First-principles data

1. Si (silicon), Bi on a lattice site paired with C on a lattice site, lowest-energy configuration for each charge state: HSE defect relaxation volume in charge state -1 at EF = E_VBM -6.8 Å^3, relaxation volume in charge state -1 with the Fermi level at the conduction band minimum -3.9 Å^3, slope of defect formation energy vs. (001) biaxial tensile strain, charge state -1, Fermi level at VBM 52 meV/%, lowest slope of formation energy vs. tensile strain among defect orientations, uniaxial stress along [110], charge -1, Fermi level at the valence band maximum -39 meV/%, upper limit over orientations of the formation energy vs. tensile strain slope, uniaxial stress along [110], charge -1, Fermi energy at the valence band edge 88 meV/%
2. ordered Hf0.5Zr0.5O2 in Pc, substitutional Al on the Zr site paired with substitutional Ta on the Hf site, polar orthorhombic phase, Hf and Zr in alternate (001) planes, charge +1, spin 1/2, about C1 symmetry, nucleus: Zr with 7 O at 2.04 to 2.48 Å, 2.48 Å from the atom with the most spin: PBEsol on HSE06 geometries (remark: a lower, rearranged state exists) Voronoi spin population of the atom -0.006 electrons
3. rutile-TiO2(110), adsorbate-free, reaction InMe3 → InMe2* + Me* (dissociative adsorption), 1.15 nm² surface cell: rev-vdW-DF2//r²SCAN+rVV10 (remark: r2SCAN+rVV10 missed its lab check on barriers; sensitive to the slab's thickness) Ea (relative to the adsorbed state) 0.11 eV, energy of the transition state above the separated reactants -0.68 eV, reverse barrier 0.34 eV, overall energy barrier (largest rise from any state to a later one) 0.11 eV
4. HfSiO4 in I41/amd, F on O's site next to Si on Hf's site, charge 0, spin 1/2, about C1 symmetry, nucleus: F with 1 Si at 1.62 Å and 1 Hf at 2.43 Å, part of the defect, 2.78 Å from the atom with the most spin: r²SCAN on HSE06 geometries (remark: in a test radical the isotropic part was over 25% off the all-electron value) ¹⁹F isotropic hfc constant 268 MHz, ¹⁹F axial hyperfine parameter (A∥ − a_iso)/2 22.2 MHz
5. Ti3SiC2 in P63/mmc, O trapped at a vacancy of Ti, the lowest of the inequivalent Ti sites: PBEsol on rescaled r²SCAN geometries (remark: not checked against measurements; the lowest interstitial has a host atom off its site, which may take a high barrier to reach; the lone vacancy reconstructs, with one Si atom moved from its own site to a site of Ti) common logarithm of the vacancy content per matrix atom that puts half of the O in O–vacancy complexes at 100 °C -17.9, common logarithm of the vacancy content per matrix atom that puts half of the O in O–vacancy complexes at 400 °C -9.9, common logarithm of the vacancy content per matrix atom that puts half of the O in O–vacancy complexes at 800 °C -6.2
6. zinc-blende GaAs in F-43m, Ga on As's site next to Si on As's site, charge 0, spin 1/2, about C1 symmetry, nucleus: Si with 4 Ga at 2.36 to 2.45 Å, part of the defect, 4.09 Å from the atom with the most spin: PBEsol on HSE06 geometries (remark: sensitive to the k-mesh) Voronoi spin population of the atom 0.010 electrons
7. amorphous Ga-Zn oxide (Ga:Zn = 2:1), O atom (neighbours Ga at 1.83 Å (which has 4 O), Ga at 1.88 Å (4 O), Ga at 1.94 Å (3 O); 3.88 Å from the defect) at an O vacancy holding one H (charge -1; as H on metal; the missing O was bonded to 2 Ga and 2 Zn; nearest metals Ga at 1.6 Å, Ga at 2.1 Å, Zn at 2.4 Å, Zn at 3.3 Å and Zn at 3.4 Å): LAK on r²SCAN geometries (remark: such values missed their lab check; a learned potential made the glass; metals trap two of the electrons; includes a lasting rearrangement of the glass) ¹⁷O quadrupolar coupling constant C_Q 5.44 MHz, asymmetry ηQ of the quadrupole coupling tensor 0.15
8. regular Si-O bond adjacent to the SiO2/Si(001) interface, 0.5 Å into the Si from interface 1, total charge 0, reaction: Si-O + H2O → Si-OH + H-O: RPBE (remark: one path at one site in one model; not checked against measurements) forward energy barrier 1.37 eV, reverse barrier 0.60 eV, energy change of the reaction (products minus reactants) 0.77 eV
9. reactant complex of the gas-phase ligand exchange VOCl3 + Al(N(CH3)2)3 → VO(N(CH3)2)Cl2 + Al(N(CH3)2)2Cl, spin singlet: PW6B95-D3(BJ)//ωB97X-D3(BJ) (remark: not checked against measurements) ΔH_298 with respect to the isolated reactants -75.2 kJ mol⁻¹
10. LaF3(0001) surface, ligand transfer F* + SiFCl3 → Cl* + SiF2Cl2, which hands Cl to a top La atom (originally bonded to 9 F), 1.33 nm² surface cell: HSE06-D3(BJ)//r²SCAN+rVV10 (remark: not checked against measurements; other bonds change too) initial-state adsorption energy E_ads (negative values indicate binding) -0.85 eV, energy change of reaction, separated reactants to products after desorption -0.76 eV, energy of the adsorbed products relative to the separated reactants, before desorption -1.26 eV, E_des of the gaseous product 0.50 eV
11. *RhH(PF3)4 → *Rh(PF3)4 + *H on NH*-precovered Rh(111), 5.7 NH* nm⁻², surface cell area 1.57 nm²: harmonic transition-state theory on RPBE//rev-vdW-DF2 (remark: any barrier to entering the layer is left out; may be too fast, as any rise to the separated fragments isn't counted) log10 of the unblocked reaction probability per gas-surface encounter at 300 °C (no blocking by the layer) -26.0
12. m-hafnium oxide, substitutional S on the O site paired with substitutional Ti on the Hf site, charge +1, spin 1/2, on the O site with 3 Hf at a mean 2.08 Å, about C1 symmetry, nucleus: O with 4 Hf at 2.15 to 2.26 Å, 2.89 Å from the atom with the most spin: HSE (remark: this charge is never the stable one) a_iso(¹⁷O) -12.0 MHz, ¹⁷O dipolar hyperfine coupling T (A∥ = a_iso + 2T) -5.72 MHz, oxygen-17 quadrupole coupling constant (QCC) -0.60 MHz, asymmetry of the EFG tensor 0.21, Voronoi spin population of the atom 0.038 electrons, integrated s spin density inside the atomic PAW sphere 0.002 electrons
13. Ru at the Σ5 (210)[001] symmetric tilt boundary in body-centred cubic W, solute coverage of 1.11 nm⁻²: GGA-PBEsol (remark: the same calculation in r2SCAN missed its lab check) segregation energy at the most stable site, relative to the most stable site in bulk W (negative = bound) -1.40 eV
14. Se-site-doped 2H-MoSe2 (P63/mmc) with an atomic ratio Sb/(Se + Sb) of 2.08% (6.7×10²⁰ cm⁻³), bulk layered material, ordered neutral dopants, lattice constants fixed at pristine r2SCAN+rVV10 values, SOC neglected: LAK on r²SCAN+rVV10 geometries (remark: not checked against measurements) relative band velocity at EF (doped/undoped, with the dopant-array band-folding correction) 0.90, unfolded-band spectral weight at kF 71 %, antimony admixture in the band at the Fermi energy 7.2 %, band weight on replaced host atom (undoped, at FS) 0.5 %
15. polar Pca2₁ phase of Hf0.5Zr0.5O2 with 12.5 cat.% Y and F on 6.25% of anion sites, at zero stress, one Hf14Zr14Y4O60F4 SQS realization, spatially uniform switching, roles of polar and spacer layers exchanged: GGA-PBEsol (remark: not checked against measurements) polarization reversal barrier 72.5 meV per formula unit, total energy change on polarization reversal with the dopant configuration frozen 61.5 meV per formula unit, Ps along c (ΔP/2) 47.8 μC cm⁻²
16. perovskite-type CaTiO3 in which indium replaces 1 of the titanium atoms and fluorine replaces 1 of the oxygen atoms in 8 formula units, lowest in energy of the arrangements tried, cell shape and volume relaxed, space group P1: r²SCAN+rVV10 (remark: not checked against measurements) Ti-site ECoN 5.7, max. Ti displacement from ideal site 0.18 Å, average bond length dav of In 2.098 Å, shortest In bond length 2.081 Å, In-site ECoN 5.9, max. In displacement from ideal site 0.06 Å